## gaseous FeI, name: iron monoiodide
ωB97X-D3(BJ) results
remark: a ground state's spin is unsure
vibrational zero-point energy: 0.016 eV
harmonic wavenumber (ωe): 258 cm⁻¹

## gaseous SiFBr⁻, doublet, anion of: bromofluorosilylene
ωB97X-D3(BJ) results
vibrational zero-point energy: 0.074 eV

## gaseous Se(SiH3), name: (silyl)selenium
ωB97X-D3(BJ) results
vibrational zero-point energy: 0.679 eV
harmonic frequency of the softest vibrational mode: 402 cm⁻¹
highest vibrational frequency in the harmonic approximation: 2263 cm⁻¹

## gaseous Ir(C2H4), name: (ethylene)iridium
ωB97X-D3(BJ) results
vibrational zero-point energy: 1.460 eV
harmonic frequency of the softest vibrational mode: 527 cm⁻¹
highest vibrational frequency in the harmonic approximation: 3198 cm⁻¹